First-principles data

Within r2SCANh, of the electrons alone, at long wavelengths, Ca3MoO6 [P21/c] is found to have a birefringence magnitude of 0.042 and an index of refraction of 2.039.
Sc<sub>5</sub>GeS<sub>4</sub> [I4/m] was studied in r2SCAN, with independent particles, where its 365 nm k value of the film equals 1.53 and its index of refraction of the film at 365 nm equals 2.09.